DFT results

Formula, Symmetry, Case, Method, Result, experiment
GeSi3O8, "Immm, orthorhombic", +0.75% biaxial strain in the (001) plane, RPBE+D3, calculated E_gap 3.38 eV, -
half-Heusler NiMnSb, "F-43m, cubic", -, DFT-r2SCAN, net magnetic moment μ 1.35 Bohr magnetons per atom, saturation moment per atom 1.28 μB (C1b)